First-principles data

We ran r2SCAN+rVV10 on a short-circuited W(110)/Hf0.5Zr0.5O2(001)/W(110) capacitor with a polar Pca2_1 film (8 cation planes thick, ordered alloy, bcc W strained to fit the film, abrupt single-domain model, polarization counted from cubic fluorite, with Nb in place of all the outermost cations and 1/2 O added for each outermost cation at its top interface, polarized toward the top interface, at the interface that the polarization points away from) (remark: not checked against measurements) and found that its N_contacts/A for O(film)–W(electrode) is 18.9 per nm², its shortest O(film)–W(electrode) distance is 2.07 Å, its interatomic distance averaged over O(film)···W(electrode) contacts is 2.18 Å, its N_contacts/A for Zr(film)–W(electrode) is 13.9 per nm², its shortest Zr(film)–W(electrode) distance is 2.94 Å and its interatomic distance averaged over Zr(film)···W(electrode) contacts is 3.41 Å.
When e + IO2 → O + IO+ + 2e (dissociative ionization, gas phase) is calculated with ωB97M-V//ωB97X-D3(BJ) (remark: not checked against measurements), the thermochemical threshold Eth(0 K) is 12.01 eV.
We ran r2SCAN + T-matrix and Boltzmann transport on Hf_In in zinc blende InP (defects of charge +1 at 1 × 10²⁰ cm⁻³, no scattering by free electrons or holes) (remark: this method missed its lab check on dopants that give free carriers) and found that its κ_lat at 300 K with the defects modeled as pure mass disorder is 35.1 W/mK.
When N on O's site in amorphous In-Ga-Zn oxide (In:Ga:Zn = 3:2:1) (at an O site originally bonded to Ga at 1.87 Å, Zn at 2.04 Å, Zn at 2.09 Å, In at 2.10 Å) is calculated with HSE06 hybrid DFT (remark: a learned potential made the glass; not checked against measurements, and a related check on crystals missed; one site in one model), the reaction energy ΔE for V_O (charge 0) + ½N2 → filled site (charge -1) with EF at the conduction band minimum (negative if favourable) is 0.06 eV and the reaction energy ΔE for V_O (charge +2) + ½N2 → filled site (charge -1) with EF at the conduction band minimum (negative if favourable) is 0.11 eV.
When the aqueous conversion of [HfBr(OH)3(H2O)2] (distorted octahedral, singlet) to [HfBr(OH)3(H2O)3] (pentagonal bipyramidal, singlet) (H₂O(l) used to balance the equation) is calculated with PBE0-D3(BJ)/SMD//B3LYP-D4 with no outer waters (remark: not checked against measurements), the ΔG°(25 °C) is 33.5 kJ/mol.
When Hf0.5Zr0.5O2:Sc (6.25 cat%) in the monoclinic P21/c phase with compensating V_O on 1.56% of sites (in-plane lattice fixed to the polar phase's (001) plane at -1% biaxial strain, most stable orientation of this phase, one Hf15Zr15Sc2O63 special quasirandom structure) is calculated with r2SCAN+rVV10, the effective coordination number around Sc is 6.2, the average bond distance of Sc to its bonded neighbors is 2.119 Å, the effective coordination number around Hf is 6.6, the average bond distance of Hf to its bonded neighbors is 2.115 Å, the effective coordination number around Zr is 6.6 and the average bond distance of Zr to its bonded neighbors is 2.127 Å.
We ran ωB97M-V//ωB97X-D3(BJ) on the Ir(CO) + N2⁺ product channel in the gas-phase dissociation of Ir(CO)(N2)⁺ (remark: not checked against measurements; unsure, as CCSD(T) disagrees) and found that its 0 K dissociation energy is 8.89 eV.
We ran transition-state theory on optB88-vdW//r2SCAN+rVV10 on the reaction O-H* + Mo(NtBu)2(NMe2)2 → O-Mo(NtBu)2(NMe2)* + HNMe2 (Mo(NtBu)2(NMe2)2 = bis(tert-butylimido)bis(dimethylamido)molybdenum) on a-Ta2O5 with a surface OH coverage of 4.7 per nm² (in-plane cell area 1.27 nm², pressure of the gas 10 Pa) (remark: r2SCAN+rVV10 missed its lab check on sticking probabilities; a lower, reacted state exists; an upper limit; no saddle was found; one patch of a glass that a learned potential made; the slab has a lower form) and found that its lg of the reactive collision probability at the surface at 250 °C is 0.0.
When an isolated pair of neutral N and In atoms (lowest electronic state found, spin-unrestricted) is calculated with scalar-relativistic r2SCAN, the expectation value of the total spin-squared operator S² at r = 1 Å is 0.00, the expectation value of the total spin-squared operator S² at r = 1.1 Å is 0.00, the expectation value of the total spin-squared operator S² at r = 1.2 Å is 0.00, the expectation value of the total spin-squared operator S² at r = 1.3 Å is 0.00, the expectation value of the total spin-squared operator S² at r = 1.4 Å is 0.00 and the expectation value of the total spin-squared operator S² at r = 1.5 Å is 0.00.
When iPr-dad adsorbed on Co/Si-terminated CoSi(100) precovered with 15.4 Si per nm² (1.56 nm² cell, iPr-dad: 1,4-diisopropyl-1,4-diazabutadiene) is calculated with rev-vdW-DF2 (remark: this method missed its lab check on clean surfaces; the surface itself rearranges; an adsorbed state may be short-lived; the layer is metastable), the adsorption energy E_ads (negative = bound) is -2.70 eV and the ΔΔE_ads vs. clean surface (positive = weaker binding) is 0.09 eV.
We ran RPBE on a single Co adatom on one layer of pseudomorphic Ag on Pt(111) (remark: not checked against measurements; the added element's arrangement is assumed) and found that its activation energy for adatom hopping along the easiest direction is 0.037 eV.
We ran HSE06 hybrid DFT on Al on Si's site next to Au on Si's site in diamond cubic Si (Fd-3m) (net spin 2 μB at charge 0 and 1 μB at charge -1) (remark: the spin is unsure; such energies were too low in their lab check) and found that its vertical emission energy for radiative capture of an electron by the defect in charge state 0 is 0.42 eV, its vertical optical transition energy for electron ionization at q = -1 is 0.70 eV, its vertical emission energy for radiative hole capture at charge state -1 is 0.44 eV and its Franck-Condon photoionization energy for hole release from charge 0 is 0.72 eV.
We ran ωB97M-V/C-PCM//B3LYP-D4 on Si–Si bond breaking by F⁻ attack on SiH2F-SiH3 in water (cluster model for Si) (explicit solvation by 3 further H2O, 1 mol dm⁻³ etchant, by an associative mechanism) (remark: this method missed its lab check) and found that its G(product complex) − G(separated reactants) at 25 °C is -113.7 kJ/mol.
We ran r2SCAN meta-GGA on an O atom (bonded to 2 In, 1 Ga and 1 Zn at 1.84 to 2.29 Å) in amorphous mixed oxide of indium, gallium and zinc in the atomic proportions 3:1:2 (pristine, quenched model 1) (remark: such values missed their lab check; a learned potential made the glass) and found that its ¹⁷O NMR quadrupolar coupling parameter C_Q is -2.84 MHz and its asymmetry parameter of the nuclear quadrupole interaction is 0.38.
We ran HSE06 on r2SCAN geometries on an O atom (bonded to 1 In, 1 Ga and 1 Zn; 2.59 Å from the defect) at an O vacancy (charge 0; the missing O was bonded to 2 Ga and 2 Zn; nearest metals Ga at 1.5 Å, Ga at 1.6 Å, Zn at 2.5 Å, Zn at 3.3 Å and Zn at 3.6 Å) in amorphous InGaZnO4 of low density (5.24 g/cm³) (remark: such values missed their lab check; a learned potential made the glass) and found that its ¹⁷O NMR quadrupolar coupling parameter C_Q is 5.57 MHz.
We ran r2SCAN meta-GGA on H_O (one H on an O site) in amorphous In2O3 (q = +1, H–In = 1.78 and 2.25 Å, nearest O at 2.52 Å from H) (remark: a learned potential made the glass; this method's wavenumbers just missed their lab check) and found that its largest harmonic wavenumber of the hydrogen vibrations is 1534 1/cm and its q_Bader(H) is -0.37 e.
We ran harmonic transition-state theory on r2SCAN+rVV10//rev-vdW-DF2 on the reaction Si(CH3)3(OC(CH3)(CHC(CH3)(O)))* → acac* + Si(CH3)3* on Mo(110) (acac: acetylacetonate) (remark: the same calculation in rev-vdW-DF2 missed its lab check on barriers; it probably has a faster way to split) and found that its lg(k_fwd/s⁻¹) at 200 °C is 4.8, its lg(k_fwd/s⁻¹) at 300 °C is 6.1, its lg(k_fwd/s⁻¹) at 400 °C is 6.9, its log10 of the reverse rate constant in s⁻¹ at 300 °C, per site at unit coverages is -0.4 and its log10 of the reactive uptake coefficient per gas-surface collision at T = 300 °C is 0.0.
When the reaction [CHO2]* + Ru(EtCp)2 → EtCp* + [CHO2]Ru(EtCp) (Ru(EtCp)2 = bis(ethylcyclopentadienyl)ruthenium) at a full inhibitor layer of HCOOH (bound by HCOOH + OH* → CHO2* + H2O; 4.1 per nm²), less one molecule per cell, on a-SiO2 with a surface OH coverage of 4.1 per nm² (in-plane cell area 1.45 nm², pressure of the gas 10 Pa) is calculated with transition-state theory on ωB97M-V//r2SCAN+rVV10 (remark: not checked against measurements; from a constrained structure, not a true saddle; one patch of a glass that a learned potential made; the constraint may raise the top; the slab has a lower form; with estimated vibrations), the lg(k/s⁻¹) for the reaction starting from the adsorbed state, 250 °C is -25.6.
When substitutional vanadium on the Hf site in baddeleyite-type HfO2 (total magnetic moment 1 μB for q = +2 and 0 μB for q = +1) is calculated with HSE06 + one-dimensional multiphonon theory (remark: the same atoms are lower as another defect; the host also self-traps holes; such values missed their lab check badly, and real capture can be far faster), the direct NMP hole capture cross section, 300 K, charge state +1 is 4.5e-20 cm², the direct NMP hole capture cross section, 150 K, charge state +1 is 4.4e-22 cm², the direct NMP hole capture cross section, 450 K, charge state +1 is 3.9e-19 cm², the hole capture coefficient Cp at 300 K by direct multiphonon capture, initial charge state +1 is 3e-13 cm³/s and the activation energy of the hole capture cross section near 300 K for charge state +1 is 0.15 eV.
When an O vacancy near the interface of SiO2 on Si(001) (model 3) (5.6 Å into the amorphous SiO2 from interface 1, at a site bonded to 2 Si) is calculated with HISS (remark: one site in one model; one charge is only metastable; not converged with the cell's size; the same calculation in HSE06 missed its lab check), the +1/0 trap level above the silicon valence band edge is -1.32 eV.
We ran HSE06 ΔSCF on a Si atom (bonded to 4 O at 1.61 to 1.63 Å; 5.2 Å from the defect's centre; 1.4 Å into the amorphous SiO2 from the interface) at interstitial H (charge -1; 0.7 Å into the amorphous SiO2 from the interface) in a stack of Si0.75Ge0.25(001)/SiO2 heterostructure with the Si0.75Ge0.25 epitaxially strained to Si (remark: atoms' shifts narrowly missed their lab check; one small model of the interface; the alloy is an ordered stand-in; the frozen core made Si's shifts 12% too large in test molecules; includes this model's interface dipole) and found that its Si 2p CLS vs. the mean BE in the defect-free Si0.75Ge0.25 interior is 3.39 eV.
When the reaction Si-O + H2O → Si-OH + H-O of one molecule with one Si-O bond in non-crystalline La2Si2O7 (at a representative 1.6 Å Si–O bond, with the attacked Si coordinated by 4 O, and the leaving O by 1 Si and 2 La at 124° and 134° to that bond) is calculated with PBE0-D3(BJ) on r2SCAN+rVV10 geometries (remark: the same calculation in r2SCAN+rVV10 missed its lab check on reaction energies; a learned potential made the glass; other bonds change too; the search is unsure in glasses with a metal), the ΔE_rxn (vs. free molecule + empty glass, negative = favourable) is 0.33 eV.
We ran LC-ωPBE-D3(BJ)/SMD//B3LYP-D4 with no outer waters on the reaction [Fe(H2O)6]³⁺ + HS⁻ ⇌ [Fe(HS)(H2O)5]²⁺ + H2O in aqueous solution (ligand, in any protonation state: sulfide) (remark: the same calculation in ωB97M-V/SMD missed its lab check; the method's mean absolute error on like measurements is 8.8 log units) and found that its log10 of the complex formation constant at 25 °C is 23.8.
We ran r2SCAN meta-GGA on Ru_Zr in m-ZrO2 (total spin moment of 1 μB in the -3 charge state and 0 μB in the -4 charge state, with a metastable structure in the -3 charge state) (remark: one charge is never the lowest (negative U); this method missed its lab check) and found that its (3-/4-) transition level above the valence band is 3.71 eV and its (3-/4-) transition level below the conduction band is 0.44 eV.